Computed values

r²SCAN predicts that BaLa₁₄Y [Amm2] has a formation energy of 0.04 eV per atom.

r2SCAN+rVV10 predicts that Zr(IO3)4 [P4/n] has a formation energy of -0.95 eV per atom.